Simulation summary

BaSr₄Au₂O₈ (space group I4/mmm, #139), Au on the Ba site (Au_Ba), Δμ at the growth limit of lowest defect ΔHf
functional: r2SCAN with HSE06 band edges
remark: further charges may be stable
midgap formation energy: 2.44 eV